First-principles data

When the (100) surface plane of tetragonal Hf4Fe (I4/m) (7.7 Å thick layer) is calculated with LDA+SOC, the D(E) averaged from about 0.2 eV below to about 0.2 eV above E_F is 1.326 states/eV per atom and the max. atomic spin moment m_s is 0.000 μ_B.